Simulation summary

compound, space group, case, functional, remark, result
gaseous Al(allyl)2, -, name: bis(allyl)aluminium, r2SCAN-D4//ωB97X-D3(BJ), not checked against measurements, IP_vert 6.75 eV; adiabatic ionization potential 5.94 eV; vertical EA 0.82 eV; EA_adiab 1.14 eV; vertical photodetachment energy of the anion 1.44 eV
reaction Nb(CH3O)5(g) + 2 SiH2Cl2(g) → NbSi2(s) + 5 HCHO(g) + 5/2 H2(g) + 4 HCl(g), -, -, ωB97M(2) with measured sublimation enthalpies and rev-vdW-DF2's formation energy of the solid, the same calculation in ωB97M-V missed its lab check, reaction enthalpy ΔH at T = 298 K 8.91 eV
InP, F-43m, pure shear stress on the (111) plane in the [11-2] direction, r²SCAN, -, "lowest vibrational frequency of a small supercell strained 31.5% in shear (rigid translations removed, imaginary shown as negative) 0.93 THz"
surface reaction CH3C(CH3)O(ads) + O(ads) → CH3C(CH2)O(ads) + OH(ads) on Cu(111), -, -, harmonic transition-state theory on r2SCAN+rVV10//rev-vdW-DF2, the same calculation in rev-vdW-DF2 missed its lab check on barriers; a lower minimum lies just before the saddle, "log₁₀(k1/s⁻¹), forward step, per site with θ = 1 for each adsorbed reactant, T = 200 °C 12.5; log₁₀(k1/s⁻¹), forward step, per site with θ = 1 for each adsorbed reactant, T = 300 °C 12.3; log₁₀(k1/s⁻¹), forward step, per site with θ = 1 for each adsorbed reactant, T = 400 °C 12.2"
gaseous trimethylamine (NMe3), -, "N atom (bonded to 3 C), isolated molecule", r2SCAN ΔSCF on r2SCAN+rVV10 geometries, -, "EB(N 1s) (E_vac = 0, calibrated to one experimental line) 404.75 eV; N 1s binding energy shift relative to N bonded to 3 H in gas-phase NH3 -0.77 eV; N 1s CLS in the initial-state approximation, relative to N bonded to 3 H in an isolated NH3 molecule 0.46 eV; N 1s core-level shift minus its initial-state part, relative to N bonded to 3 H in gas-phase NH3 -1.23 eV"
NiSi2, Fm-3m, Ni_i, PBEsol + dilute-defect thermodynamics, not checked against measurements; the real crystal may never be dilute in its defects, effective defect formation energy in the stoichiometric compound at low temperature 2.24 eV
CaZrO3 (perovskite), -, "epitaxial (001) film at +3% misfit strain, monoclinic Cc", LDA, not checked against measurements, "ΔE_strain relative to the unstrained structure 122.3 meV per formula unit; average biaxial stress (+ tensile, − compressive) 5.9 GPa"
hydrogen interstitial in melt-quenched amorphous InGaZnO4 (3 K/ps), -, "Fermi energy at EC, chemical potential set by ½H2", r²SCAN, "a learned potential made the glass; the activation energy is too high, to judge by measurements", "standard deviation over samples of the lowest formation energy plus long-range migration barrier, charge +1 0.05 eV"
MoOCl4 adsorbed on the Mo(321) surface, -, -, rev-vdW-DF2, -, "shortest Mo(adsorbate)–Mo(surface) bond length 2.57 Å; shortest Cl-Mo distance (adsorbate Cl, surface Mo) 2.41 Å; shortest O-Mo distance (adsorbate O, surface Mo) 2.04 Å; r_max(Mo–Cl), adsorbate-internal bonds 2.67 Å; intra-adsorbate Mo–O bond length 1.98 Å"
SiH2F2 adsorbate on the silicon-terminated (111) face of TiSi2 in the C54 structure, -, -, optB88-vdW//rev-vdW-DF2, "the same calculation in rev-vdW-DF2 missed its lab check on binding energies; some starts fell apart, so it may be short-lived", adsorption free energy in the harmonic approximation at 200 °C and 10 Pa 0.81 eV; adsorption free energy in the harmonic approximation at 300 °C and 10 Pa 1.05 eV; adsorption free energy in the harmonic approximation at 400 °C and 10 Pa 1.29 eV
TS2 structure on the Ga–O cleavage pathway of Ga(OH)2(H2O)-OGa(OH)2(H2O) (a molecular model of Ga2O3) reacting with HCl in water, -, "3 further explicit waters, etchant at 1 mol/L, its parts already together, a path on which the metal first binds the new group; at this point: Ga-O breaks", B3LYP-D4/C-PCM, -, d(Ga–O) for the bond to the leaving group 2.685 Å; unsigned wavenumber of the imaginary mode 91 cm^-1
polar orthorhombic (Pca21) ZrO2 with Ge on 6.25% of the cation sites, -, "(111) film at 0% biaxial strain, one quasi-random Zr30Ge2O64 cell", r2SCAN+rVV10, not checked against measurements, lattice parameter a 5.305 Å; lattice constant b 5.032 Å; unit-cell edge c 5.061 Å